First-principles data

## Na2ZrCl6 in R-3, sheet, 4 layers
MS-PBEl results
electron affinity: 4.06 eV